Computed values

At the r²SCAN+rVV10 level, Er-doped, O-deficient tetragonal ZrO2 (P42/nmc) with Er on 6.25% of cation sites and compensating vacancies on 1.56% of O sites (epitaxial constraint: polar phase (001), biaxial strain -2%, orientation of lowest energy for this phase, 1 SQS, Zr30Er2O63) shows an effective coordination number of Er of 7.7, a mean bond length around Er of 2.296 Å, an effective coordination number of Zr of 6.9, a mean bond length around Zr of 2.150 Å, an effective coordination number of O of 3.5 and a mean bond length around O of 2.158 Å.
At the r²SCAN+rVV10 level, Er-doped, O-deficient tetragonal ZrO2 (P42/nmc) with Er on 12.5% of cation sites and compensating vacancies on 3.12% of O sites (unstressed, disorder represented by a single Zr28Er4O62 quasirandom cell) shows an effective coordination number of Er of 7.8, a mean bond length around Er of 2.324 Å, an effective coordination number of Zr of 6.8, a mean bond length around Zr of 2.156 Å, an effective coordination number of O of 3.5 and a mean bond length around O of 2.174 Å.
According to r²SCAN+rVV10, rutile TiO2 with 1 Er for Ti and 1 F for O in 8 formula units (lowest arrangement found, stress-free, space group Cm) (remark: not checked against measurements) has an effective coordination number of Er of 6, a maximum Er displacement from the ideal position of 0.05 Å, a maximum O displacement from the ideal position of 0.25 Å and a maximum F displacement from the ideal position of 0.05 Å.
At the r²SCAN+rVV10 level, monoclinic (P21/c) HfO2 with Er on 18.8% of the cation sites and compensating vacancies on 4.69% of the O sites (stress-free, one quasi-random Hf26Er6O61 cell) shows an effective coordination number of Er of 6.5, a mean bond length around Er of 2.265 Å, an effective coordination number of Hf of 6.4, a mean bond length around Hf of 2.115 Å, an effective coordination number of O of 3.3 and a mean bond length around O of 2.135 Å.